Relaxed structures from a DFT study of As on Ga's site next to O on As's site in GaAs (F-43m)

They can include metastable forms, forms that only their symmetry keeps from distorting, and reference structures, such as a clean host or a free molecule. Many lattices were held, and may come from another functional. Learned potentials proposed many of the starting structures, and made any amorphous part.

A supercell with the defect (108 As, 107 Ga and 1 O atoms, net moment 1 μB), relaxed in HSE06:
216
Lattice="0 0 -17.0037 17.0042 0 0 0 -17.0043 0" pbc="T T T"
Ga 0.002 -5.677 -17.002
Ga 5.679 -5.679 -16.999
Ga 5.677 -0.002 -17.002
Ga 2.879 -2.879 -16.943
As 12.852 -15.576 -15.705
As 15.575 -12.852 -15.706
As 7.089 -15.587 -15.589
As 4.223 -12.773 -15.599
As 9.933 -12.763 -15.599
As 1.409 -9.928 -15.595
As 7.085 -9.934 -15.595
As 12.763 -9.934 -15.599
As 4.26 -7.103 -15.588
As 9.934 -7.085 -15.595
As 15.587 -7.089 -15.589
As 1.438 -4.291 -15.566
As 7.103 -4.261 -15.588
As 12.773 -4.223 -15.599
As 4.291 -1.438 -15.566
As 9.928 -1.409 -15.595
As 1.456 -15.661 -15.549
As 15.662 -1.454 -15.549
Ga 14.192 -16.985 -14.204
Ga 5.661 -14.176 -14.181
Ga 11.401 -14.185 -14.233
Ga 16.985 -14.192 -14.204
Ga 14.185 -11.402 -14.233
Ga 2.827 -11.343 -14.177
Ga 8.509 -11.349 -14.179
Ga -0.001 -8.513 -14.172
Ga 5.676 -8.518 -14.169
Ga 11.349 -8.509 -14.179
Ga 8.518 -5.677 -14.169
Ga 14.176 -5.661 -14.181
Ga 11.343 -2.827 -14.177
Ga 8.513 0.001 -14.172
Ga 2.855 -5.702 -14.149
Ga 0.061 -2.878 -14.125
Ga 5.702 -2.855 -14.148
Ga 2.879 -0.061 -14.125
As 9.952 -15.58 -12.79
As 15.592 -15.592 -12.755
As 1.404 -12.774 -12.781
As 7.081 -12.761 -12.765
As 12.764 -12.764 -12.775
As 15.58 -9.952 -12.791
As 4.248 -9.931 -12.756
As 9.921 -9.921 -12.765
As 7.089 -7.09 -12.755
As 12.761 -7.081 -12.765
As 9.931 -4.248 -12.756
As 12.773 -1.405 -12.781
As 4.26 -15.591 -12.744
As 1.416 -7.103 -12.743
As 4.263 -4.263 -12.741
As 15.591 -4.26 -12.744
As 1.438 -1.438 -12.713
As 7.103 -1.416 -12.743
Ga 11.347 -17.001 -11.352
Ga 8.513 -14.179 -11.357
Ga 11.341 -11.341 -11.354
Ga 17 -11.347 -11.352
Ga 14.179 -8.513 -11.357
Ga 2.823 -14.176 -11.343
Ga 14.172 -14.172 -11.34
Ga 5.666 -11.346 -11.338
Ga 2.835 -8.518 -11.327
Ga 8.506 -8.506 -11.339
Ga 0.005 -5.679 -11.325
Ga 5.678 -5.678 -11.326
Ga 11.346 -5.666 -11.338
Ga 2.855 -2.856 -11.302
Ga 8.518 -2.834 -11.327
Ga 14.176 -2.823 -11.343
Ga 0.002 -0.002 -11.327
Ga 5.679 -0.005 -11.325
As 1.415 -15.587 -9.915
As 7.087 -15.583 -9.917
As 12.754 -15.586 -9.923
As 4.239 -12.761 -9.923
As 9.913 -12.751 -9.938
As 15.586 -12.754 -9.923
As 1.409 -9.934 -9.919
As 7.081 -9.92 -9.923
As 12.751 -9.913 -9.938
As 4.249 -7.09 -9.915
As 9.92 -7.081 -9.924
As 15.583 -7.087 -9.917
As 1.416 -4.261 -9.901
As 7.09 -4.249 -9.915
As 12.761 -4.239 -9.923
As 4.261 -1.416 -9.901
As 9.934 -1.409 -9.919
As 15.587 -1.415 -9.915
Ga 8.505 -17.002 -8.499
Ga 14.172 -16.995 -8.497
Ga 5.647 -14.179 -8.491
Ga 11.326 -14.167 -8.517
Ga 16.995 -14.172 -8.497
Ga 2.825 -11.349 -8.495
Ga 8.495 -11.338 -8.509
Ga 14.167 -11.326 -8.517
Ga 5.665 -8.507 -8.498
Ga 11.338 -8.495 -8.509
Ga 17.001 -8.505 -8.499
Ga 2.834 -5.677 -8.486
Ga 8.506 -5.666 -8.498
Ga 14.179 -5.647 -8.491
Ga -0.001 -2.832 -8.491
Ga 5.677 -2.834 -8.486
Ga 11.349 -2.825 -8.495
Ga 2.832 0.001 -8.491
As 4.213 -15.58 -7.052
As 9.919 -15.581 -7.085
As 15.578 -15.578 -7.075
As 1.405 -12.763 -7.07
As 7.066 -12.751 -7.091
As 12.731 -12.731 -7.115
As 4.239 -9.921 -7.083
As 9.906 -9.906 -7.098
As 15.581 -9.92 -7.085
As 1.408 -7.085 -7.07
As 7.081 -7.081 -7.084
As 12.751 -7.067 -7.091
As 4.248 -4.248 -7.073
As 9.921 -4.239 -7.083
As 15.58 -4.213 -7.052
As 1.409 -1.409 -7.076
As 7.085 -1.409 -7.07
As 12.763 -1.406 -7.071
Ga 5.652 -17 -5.657
Ga 11.34 -16.996 -5.665
Ga 17.001 -17.001 -5.654
Ga 8.487 -14.167 -5.679
Ga 14.138 -14.138 -5.696
Ga 5.649 -11.341 -5.663
Ga 11.322 -11.322 -5.682
Ga 16.995 -11.341 -5.663
Ga 2.825 -8.509 -5.656
Ga 8.495 -8.495 -5.666
Ga 14.167 -8.487 -5.679
Ga 5.666 -5.666 -5.658
Ga 17 -5.651 -5.657
Ga 11.341 -5.65 -5.663
Ga 2.827 -2.827 -5.661
Ga 8.509 -2.826 -5.656
Ga 2.771 -14.185 -5.602
Ga 14.185 -2.771 -5.602
As 7.081 -15.586 -4.251
As 12.736 -15.544 -4.268
As 9.889 -12.731 -4.274
As 15.545 -12.739 -4.266
As 7.066 -9.913 -4.254
As 12.731 -9.889 -4.273
As 9.913 -7.067 -4.254
As 15.586 -7.081 -4.251
As 1.298 -15.576 -4.152
As 4.229 -12.764 -4.24
As 1.405 -9.934 -4.241
As 4.239 -7.082 -4.244
As 1.405 -4.223 -4.23
As 7.081 -4.239 -4.243
As 12.764 -4.229 -4.24
As 4.223 -1.405 -4.231
As 9.933 -1.406 -4.241
As 15.575 -1.298 -4.152
Ga 11.308 -14.138 -2.866
Ga 14.139 -11.309 -2.866
Ga 2.8 -16.985 -2.813
Ga 8.506 -16.995 -2.833
Ga 5.664 -14.172 -2.832
Ga 2.77 -11.402 -2.819
Ga 8.487 -11.325 -2.837
Ga 5.647 -8.513 -2.825
Ga 11.326 -8.487 -2.837
Ga 16.995 -8.507 -2.832
Ga 2.823 -5.661 -2.828
Ga 14.172 -5.663 -2.832
Ga 8.513 -5.647 -2.826
Ga 5.661 -2.823 -2.828
Ga 11.401 -2.771 -2.819
Ga 16.985 -2.799 -2.812
Ga 14.269 -16.694 -2.735
Ga 16.694 -14.273 -2.732
O 15.162 -15.165 -1.84
As 12.737 -12.737 -1.461
As 4.249 -15.592 -1.412
As 9.929 -15.578 -1.426
As 1.298 -12.853 -1.429
As 7.081 -12.754 -1.418
As 4.213 -9.952 -1.425
As 9.919 -9.919 -1.423
As 15.578 -9.929 -1.426
As 1.415 -7.089 -1.417
As 7.087 -7.087 -1.421
As 12.754 -7.081 -1.418
As 4.26 -4.26 -1.413
As 9.952 -4.214 -1.425
As 15.592 -4.248 -1.412
As 7.089 -1.415 -1.417
As 12.852 -1.298 -1.429
As 1.456 -1.455 -1.343
Ga 14.269 -14.271 -0.309
Ga 11.351 -17.001 -0.004
As 16.963 -16.96 -0.044
Ga 2.8 -14.191 -0.02
Ga 8.506 -14.172 -0.009
Ga 17.001 -11.351 -0.004
Ga 5.652 -11.347 -0.004
Ga 11.34 -11.34 -0.009
Ga 2.832 -8.513 -0.001
Ga 8.505 -8.505 -0.003
Ga 14.172 -8.507 -0.009
Ga 11.347 -5.652 -0.004
Ga 8.513 -2.832 -0.001
Ga 14.191 -2.799 -0.02
